Calculated properties

[rev-vdW-DF2] Ru(CH3C(CH2)CC(CH2)CH3)(EtCp) adsorbed on Ru(10-11) (remark: some starts fell apart, so it may be short-lived): shortest bond from adsorbate Ru to surface Ru = 2.61 Å, d(C_ads–Ru_surf), shortest = 2.07 Å, d(H_ads–Ru_surf), shortest = 1.77 Å, length of the longest C-H bond within the adsorbed species = 1.27 Å, maximum C-C bond length within the adsorbate = 1.52 Å, length of the longest Ru-C bond within the adsorbed species = 2.35 Å